Ni6SnTe2 (I4mm), (100) surface, 7.5 Å film by GGA-PBEsol => DOS within ~0.2 eV of E_F 0.825 states/eV per atom
(11-20)-oriented CdGa4Sb4S surface (R3m), film 8.6 angstroms in thickness by GGA-PBEsol => surface energy γ 0.50 J/m2
YAgW2O8 (C2/m) by HSE06 hybrid DFT => calculated largest eigenvalue gap in the neighborhood of the Fermi level 4.510 eV, calculated gap between the highest occupied and lowest unoccupied levels 4.510 eV
RaN2 (C2/c) by r2SCAN meta-GGA => formation energy per atom -0.55 eV per atom
TiTa2Nb3C3 (R3) by HISS => DOS within ~0.4 eV of E_F 0.300 states/eV per atom
(11-20)-oriented HfTi2MoN4 surface (P-3m1), film 5.9 angstroms in thickness by HSE06 hybrid DFT (remark: doubtful: it includes the strain energy of another functional's geometry) => surface energy γ 2.02 J/m2
Zr5Si4 (P63/mcm), silicon-site indium (13-fold site), sublattice concentration 1/16 by HSE06 hybrid DFT => energy of substitution 1.38 eV
NiTeS (P3m1), sheet, 2 layers by DFT-LDA => DOS within ~0.2 eV of E_F 0.502 states/eV per atom